Simulation summary

GeSi3C [R3m, rhombohedral], Co-on-Si substitution (CoSi) (site 3 of 6), 1 out of 18
functional: vdW-DF3-opt2
density of electronic states g(E) within roughly 0.4 eV on either side of the Fermi level: 0.183 states/eV per atom

cesium mercury fluoride Cs2HgF5 [P4/mmm, tetragonal], In-on-Hg substitution (InHg), 1 out of 4
functional: r2SCAN meta-GGA
density of electronic states g(E) within roughly 0.4 eV on either side of the Fermi level: 0.311 states/eV per atom

gadolinium nickel oxide GdNi2O4 [I4_1/a, tetragonal], neutral O self-interstitial (O_i), 28-atom simulation cell
functional: HSE06 hybrid DFT
remark: doubtful: the cells may be in different spin or electronic states, so their differences needn't come from the stated change
density of electronic states g(E) within roughly 0.4 eV on either side of the Fermi level: 0.008 states/eV per atom

intermetallic LaCu2Al3 [P6/mmm, hexagonal], Ag-on-Cu substitution (AgCu), 1 out of 18
functional: DFT (PBEsol)
density of electronic states g(E) within roughly 0.4 eV on either side of the Fermi level: 0.327 states/eV per atom

V6Ga2C [I4/mmm]
functional: HSE06 hybrid DFT
remark: doubtful: the average over energy may be far from the value at the Fermi level itself, and can even change the other way
density of electronic states g(E) within roughly 0.4 eV on either side of the Fermi level: 0.520 states/eV per atom

intermetallic La2IrAu3Ga4 [P-4m2, tetragonal]
functional: r2SCAN meta-GGA
density of electronic states g(E) within roughly 0.4 eV on either side of the Fermi level: 0.509 states/eV per atom

tin rhenium sulfide SnReS4 [Pmma, orthorhombic]
functional: r2SCAN+rVV10
density of electronic states g(E) within roughly 0.4 eV on either side of the Fermi level: 0.363 states/eV per atom

NbRh [Pmma], In substituting for Nb (site 1 of 2), 1 in 12
functional: HSE06 hybrid DFT
density of electronic states g(E) within roughly 0.4 eV on either side of the Fermi level: 0.656 states/eV per atom